With GGA-PBEsol, we obtain for the band of the antisymmetric N-C stretch of CH3 bonded to N (mixed with the rock of CH3 bonded to N; the lower in wavenumber of 2 such; one mode per cell) at the reacting site before the step NMe2* + H* → HNMe2 (earlier: HNMe2 dissociates at a bond to H) on clean Ir(111) (cell covering 1.0 square nanometres) a ⟨d⟩ of the stretching bonds of 1.464 angstrom.
With DD-PBE0 on HSE06 geometries, we obtain for Tc on Hf's site in monoclinic HfO2 in P21/c (charge 0, spin 3/2, about C1 symmetry, nucleus: Tc with 6 O at 1.93 to 2.16 Å, part of the defect and with the most spin) (remark: not checked against measurements) a C_Q(⁹⁹Tc) of -9.97 MHz.
With ωB97M-V/SMD//B3LYP-D4 with no outer waters, we obtain for the aqueous complexation reaction [Ce(H₂O)₈]³⁺ + C₃H₅O₃⁻ = [Ce(C₃H₅O₃)(H₂O)₇]²⁺ + H₂O (ligand, in any protonation state: L-lactate) (remark: this method missed its lab check; the method's mean absolute error on like measurements is 9.3 log units) a log10 of the association constant at 25 °C of 7.0 and a standard-state reaction Gibbs free energy (25 °C) of -40.1 kJ mol⁻¹.
Calculations on a Si vacancy containing 2 H atoms close to the interface between Si₄O₅N₂ and the underlying Si(001) (1.0 angstroms inside the silicon from interface 1) with HSE06 (remark: one site in one model; a nearby site is lower; a lower state of another sort isn't counted; not checked against measurements) yield a binding energy of 2 H relative to free atoms (positive = bound), in charge state -1 before and after of 5.95 eV and a binding energy of 2 H relative to free atoms (positive = bound), in charge state -2 before and after of 5.87 eV.
Calculations on an As interstitial in rhombohedral antimony telluride in R-3m with HSE06 (remark: a lower state may be missing; a charge may not be stable; a further charge may be stable; this method missed its lab check) yield a maximum stable charge state of 3 e.
With DD-PBE0 on r²SCAN geometries, we obtain for an extra Co atom in low-density amorphous SiO₂ (charge state +2, E_F at midgap, averaged over the lowest-energy site of each cell) (remark: not checked against measurements; the glass is a bond-switching model) a solution energy relative to a free Co atom of -1.66 eV.
With HSE06, we obtain for the Be-Al pair (Be_Si–Al_Si) in 4H-silicon carbide in P6₃mc (4H polytype, charge -1, spin 1, on the hexagonal site of Si and the hexagonal site of Si, about C1 symmetry, nucleus: C with 3 Si at 1.86 to 1.87 Å, with the most spin) (remark: the ground state is unsure) an isotropic ¹³C hyperfine coupling constant of 30.7 MHz, an axial component b of the carbon-13 hyperfine tensor (A∥ = a + 2b) of 23.9 MHz, a N↑ − N↓ in the atom's Voronoi cell of 0.521 electrons, a local s-channel spin population (PAW-sphere projection) of 0.018 electrons and a p-projected spin magnetization within the atom's PAW sphere of 0.274 electrons.
With ωB97X-D3(BJ), we obtain for the gas-phase reaction Ir(hfac)(CO)₂ + NH₃ → IrH(hfac)(NH₂)(CO)₂ (hfac: hexafluoroacetylacetonate) a ΔS_rxn at 298 K and 1 bar of -149.1 J/(mol K) and a ΔZPE_rxn of 3.2 kJ mol⁻¹.